Calculated properties

formula  space group  functional  result
Ti4TaBi  P-1  r²SCAN  formation energy 0.0 eV/atom
Ra₂CrNbO₆  #225  r2SCAN+U  Curie Weiss temperature -111 K
La₃Cu₂Si₃  #63  r²SCAN  mean Bader charge (La) 1.43 e; mean Bader charge (Cu) -0.55 e; mean Bader charge (Si) -1.06 e
Mn2FePt  I-4m2  r²SCAN  site moments (Fe) 2.91 μB; site moments (Pt) 0.15 μB
Gd4Ga2O9  P21/c  r²SCAN  mean Bader charge (Gd) 2.18 e; mean Bader charge (Ga) 1.89 e; mean Bader charge (O) -1.39 e
Ba₂LaBiO₆  #14  r²SCAN  mean Bader basin volume (Ba) 24.3 Å³; mean Bader basin volume (La) 17.8 Å³; mean Bader basin volume (Bi) 12.4 Å³; mean Bader basin volume (O) 15.3 Å³
Rb₂Zn₂O₃  #12  r²SCAN  volume 16 Å³/atom
Sr₂MnRh₃Sb₄  #115  r²SCAN  electrons per atom (filled shells, Mn 3d) 5.5; band centre from the Fermi level (filled shells, Mn 3d) -3.41 eV; electrons per atom (filled shells, Rh 4d) 8.6; band centre from the Fermi level (filled shells, Rh 4d) -2.39 eV; electrons per atom (filled shells, Sb 5s) 1.6; band centre from the Fermi level (filled shells, Sb 5s) -9.95 eV
CaMg₇Cu₅  #44  r²SCAN  bulk modulus 61 GPa
Sr₃Mg₂In  #164  r²SCAN  unscreened plasma energy of free electrons 3.24 eV; lowest plasmon 9.69 eV; plasmonic quality −ε1/ε2 at 633 nm 0.45; sunlight absorbed by an opaque piece 36 %; daylight through a 10 nm film 34 %; width of hyperbolic range 0.00 eV
YZnInTe₃  #63  r2SCAN+rVV10  elastic constant (C44) 0.0 GPa; elastic constant (C55) 21.5 GPa; elastic constant (C66) 23.9 GPa
TaFe₄Ga  #216  r²SCAN  wavelength (dip in reflectance) 460 nm; reflectance (dip in reflectance) 51 %